Calculated properties

Within r2SCAN, CdHgZnTe3 [P3m1] is found to have a V/N of 32.9 Å³ per atom. ScAuIn5 [P4/mmm] (-3% uniaxial strain along [001]) was studied in r2SCAN, where its electronic density of states near the Fermi level (within about 0.2 eV) equals 0.424 states/eV per atom, its E_strain equals 4.751 meV atom⁻¹ and its uniaxial stress σ (positive in tension) equals -2.230 GPa. La4RhZn3 [Pmm2] was studied in PBEsol, where its density ρ equals 7.087 g/cm³, its avg. NN distance r_NN equals 2.862 Å, its lattice parameter a equals 3.926 Å, its b equals 4.565 Å, its c-axis lattice parameter equals 11.17 Å and its avg. 1NN shell distance (Zn site) equals 2.912 Å. Within HSE06, RbVBr6 [F-43m] is found to have a calculated minimum direct energy gap of 1.364 eV.